{"compound": "ZrGa2Al3", "space_group": "C2/c", "method": "PET-MAD-S 1.6 (machine-learned potential)", "heat of formation [eV/atom]": -0.3}
{"compound": "Mn8FeNi3As4", "space_group": "P-43m", "method": "r²SCAN", "remark": "doubtful: it includes the strain energy of another functional's geometry", "heat of formation [eV/atom]": 0.0}
{"compound": "Bi2S2Te", "space_group": "R-3m", "method": "PBEsol+D3(BJ)", "remark": "doubtful: it includes the strain energy of another functional's geometry", "heat of formation [eV/atom]": -0.4}
{"compound": "Sc3Al5Ir4Co2Ni2", "space_group": "Pm", "method": "GGA-PBEsol", "heat of formation [eV/atom]": -0.8}
{"compound": "Cu3NiO4", "space_group": "Fmmm", "method": "r²SCAN", "heat of formation [eV/atom]": -0.8}
{"compound": "Mg3Se2Te", "space_group": "Cc", "method": "GGA-PBEsol", "heat of formation [eV/atom]": -1.1}
{"compound": "NbSn2S6", "space_group": "C2/m", "method": "r²SCAN+D3(BJ)-ATM", "heat of formation [eV/atom]": -0.8}
{"compound": "ZrTi2SnSe8", "space_group": "P2/m", "system": "free-standing 2D crystal, 1L nanosheet", "method": "LDA", "remark": "doubtful: it includes the strain energy of another functional's geometry", "heat of formation [eV/atom]": -0.9}
{"compound": "Ba2ZnSi2O7", "space_group": "C2/c", "method": "r²SCAN+rVV10", "heat of formation [eV/atom]": -3.0}
{"compound": "Bi4Te4SO", "space_group": "P2/m", "method": "SevenNet-l3i5+D3(BJ) (machine-learned potential)", "heat of formation [eV/atom]": -0.4}
{"compound": "Pb2CdTe3", "space_group": "P-3m1", "method": "r²SCAN+rVV10", "heat of formation [eV/atom]": -0.5}
{"compound": "Cd2Pb3Sn3S8", "space_group": "Pmm2", "method": "PET-OMat-S (machine-learned potential)", "heat of formation [eV/atom]": -0.5}
{"compound": "NaLi3PtO4", "space_group": "Cm", "method": "r²SCAN+rVV10", "heat of formation [eV/atom]": -1.5}
{"compound": "Pt2Ni5Al7", "space_group": "P2/m", "method": "SevenNet-l3i5 (machine-learned potential)", "heat of formation [eV/atom]": -0.7}
{"compound": "LaPtGa3", "space_group": "I4mm", "method": "HSE", "remark": "doubtful: it includes the strain energy of another functional's geometry", "heat of formation [eV/atom]": -1.0}
{"compound": "La2WMoC3", "space_group": "Cm", "method": "r²SCAN", "heat of formation [eV/atom]": -0.3}
{"compound": "SrPd4Bi2", "space_group": "I4/mcm", "method": "r²SCAN+SOC", "remark": "doubtful: it includes the strain energy of another functional's geometry", "heat of formation [eV/atom]": -0.5}
{"compound": "Ni2AuIn", "space_group": "I-4m2", "method": "r²SCAN", "heat of formation [eV/atom]": 0.0}
{"compound": "Ru2CuAl3", "space_group": "Pmma", "method": "PET-OMAD-S (machine-learned potential)", "heat of formation [eV/atom]": -0.6}
{"compound": "CaRuO3", "space_group": "P6322", "method": "N12", "heat of formation [eV/atom]": -1.8}
{"compound": "NbMn4P2", "space_group": "P4_2/mnm", "method": "r²SCAN", "heat of formation [eV/atom]": -0.4}
{"compound": "Cd2SnSe2S2", "space_group": "P1", "method": "PET-OMAD-S (machine-learned potential)", "heat of formation [eV/atom]": -0.5}
{"compound": "TaRh3", "space_group": "P6_3/mmc", "method": "GGA-PBEsol", "heat of formation [eV/atom]": -0.6}
{"compound": "KPbIrH6", "space_group": "P3m1", "method": "GGA-PBEsol", "heat of formation [eV/atom]": -0.2}
{"compound": "BaSbP2", "space_group": "C2/m", "method": "vdW-DF3-opt2", "heat of formation [eV/atom]": -0.6}
{"compound": "SrCaMgPBi", "space_group": "Cmc2_1", "method": "r²SCAN", "heat of formation [eV/atom]": -1.1}
{"compound": "NbSe5", "space_group": "Cmcm", "system": "free-standing 2D crystal, 1L nanosheet", "method": "PET-OMAD-S (machine-learned potential)", "remark": "doubtful: it includes the strain energy of another functional's geometry", "heat of formation [eV/atom]": -0.5}
{"compound": "HfTi5NbN7", "space_group": "Imm2", "method": "HSE", "heat of formation [eV/atom]": -1.7}
{"compound": "KS", "space_group": "P-62m", "measured": "formation enthalpy -432.2 kJ/mol for K2S2 (298 K)", "method": "r²SCAN", "heat of formation [eV/atom]": -1.1}
{"compound": "V8CrW3", "space_group": "C2/m", "method": "HSE", "heat of formation [eV/atom]": 0.0}
{"compound": "CuMn2GeO6", "space_group": "R3", "method": "optPBE-vdW", "remark": "doubtful: it includes the strain energy of another functional's geometry", "heat of formation [eV/atom]": -1.6}
{"compound": "Mn3Cr5Co4Ge4", "space_group": "P-43m", "method": "GGA-PBEsol", "remark": "doubtful", "heat of formation [eV/atom]": -0.1}